Computed values

formula & case & method & remark & energy relative to AcB CbA stacking [meV per unit cell] & interlayer spacing between the facing atomic planes [Å] \\
\hline
bilayer of ZrSSe (S-Zr-Se from the bottom) on ZrSSe (Se-Zr-S from the bottom) with its upper layer shifted 5/12 of the cell's long diagonal from AcB BaC stacking & sites lettered from the bottom, anions in capitals, AcB CbA is at 1/3 & r2SCAN+rVV10 & not checked against measurements & 3.49 & 3.153 \\